Computed values

At the TPSS level, Ca₂PdPt₅Al₄ in Cmmm, #65 (remark: doubtful: it includes the strain energy of another functional's geometry) shows an E_mix (ref. CaPt₃Al₂ and CaPd₃Al₂, both P6/mmm) of -4.041 meV atom⁻¹.